the aqueous reaction Si(NH2)3(OSiH3) + H3PO4 → Si(NH2)3(OP(O)(OH)2) + SiH3(OH), undissociated molecules at 1 mol/L in pure water, no explicit solvent by r2SCAN-D4/SMD//B3LYP-D4 (remark: checked against only a few measurements) → Gibbs free energy of reaction at 25 °C -31.1 kJ/mol